Calculated properties

Compound, Symmetry, Functional, Result
BaGaIrO6, P312, r2SCAN, bulk over shear modulus 2.73; longitudinal sound speed 4.49 km/s; transverse sound speed 2.23 km/s; mean sound speed 2.50 km/s; Debye temperature 303 K; minimum lattice thermal conductivity 0.83 W/(m K)
MgZrAl, P-62m, r2SCAN, formation energy -0.25 eV per atom